Calculated properties

Pb₂S₃Sn [#59], (010) slab, film thickness 18.6 Å by HSE06 -> electron affinity 2.85 eV
AcOSbSe₂ [#129], 2D form, 1L by TASK -> electron affinity 4.44 eV
K2PdS2 [Pbam], (100) surface, 6.8 Å film by HSE06 -> electron affinity 1.15 eV
Pb5STe4 [C2/m], (010) surface, 4.5 Å film by BEEF-vdW -> electron affinity 3.71 eV
Al₂AsInSb₂ [#44], (100) slab, film thickness 10.8 Å by SG4 -> electron affinity 4.16 eV
CdHgTe2, sheet by PBEsol -> electron affinity 4.11 eV
CuO₄S, 2D form by r2SCAN -> electron affinity 6.53 eV
Ba₂Cu₂HfS₅ [#12], (010) slab, film thickness 3.9 Å by HSE06 -> electron affinity 2.43 eV
TmVO4 [I41/a], (001) surface, 5.5 Å film by N12 -> electron affinity 7.03 eV
CsKS [#129], (100) slab, film thickness 12.6 Å by LDA -> electron affinity 1.61 eV
CeS₂ [#129], (100) slab, film thickness 16.0 Å by BEEF-vdW -> electron affinity 6.45 eV
SrIn2I4 [C2/m], (001) surface, 16.4 Å film by PBEsol -> electron affinity 3.01 eV
scheelite-type KO₄Tc [#88], (001) slab, film thickness 9.4 Å by r2SCAN -> electron affinity 4.15 eV
MgPb₂Se₃ [#164], (101̄0) slab, film thickness 7.2 Å by WC -> electron affinity 3.76 eV
Li2O [P42/mnm], (001) surface, 13.8 Å film by HSE06 -> electron affinity 1.36 eV
Cs₂Sb [#62], (110) slab, film thickness 8.8 Å by HISS -> electron affinity 1.22 eV
Ga₂MnO₄ [#12], (010) slab, film thickness 7.5 Å by vdW-DF-cx (remark: not the ground state) -> electron affinity 3.86 eV
N₂W [#181], (101̄1) slab, film thickness 11.9 Å by HISS+SOC -> electron affinity 4.61 eV
AgGaTe₂ [#160], (112̄0) slab, film thickness 11.1 Å by PBEsol -> electron affinity 4.56 eV
Al₃AsGaN₃ [#156], (112̄0) slab, film thickness 6.5 Å by HSE06 -> electron affinity 3.40 eV
scheelite O₄ScV, (001) slab, film thickness 5.3 Å by PBEsol -> electron affinity 4.89 eV
KNa₂Sb [#225], (110) slab, film thickness 13.6 Å by HSE06 -> electron affinity 2.53 eV; vs measured: KNa2Sb (Fm-3m): electron affinity 1 eV
AlCdCuS₃ [#8], (010) slab, film thickness 7.6 Å by r2SCAN+D3(BJ)-ATM -> electron affinity 3.64 eV
S₃SnSr₂ [#15], (001) slab, film thickness 11.9 Å by HISS -> electron affinity 1.31 eV